Compound & Space group & Case & Method & Result \\
\hline
Mo$_{2}$VSi$_{2}$ (molybdenum vanadium silicide) & P4/mbm & +1.2% biaxial strain parallel to (001) & DFT-LDA & density of states within about 0.2 eV of the Fermi level 0.861 states/eV per atom \\
CuAg intermetallic & Pmma & lattice parameters set to AgAu values & DFT (PBEsol) & density of states within about 0.2 eV of the Fermi level 0.346 states/eV per atom \\
Nb$_{2}$Co$_{4}$Al$_{3}$ intermetallic & P$\bar{3}$m1 & - & DFT-LDA & density of states within about 0.2 eV of the Fermi level 0.985 states/eV per atom; spin polarisation near the Fermi level -1.45 %; largest spin moment on one atom 0.344 μB \\
strontium copper oxychloride (Sr$_{2}$CuO$_{2}$Cl$_{2}$) & I4/mmm & - & DFT-LDA & density of states within about 0.2 eV of the Fermi level 0.126 states/eV per atom \\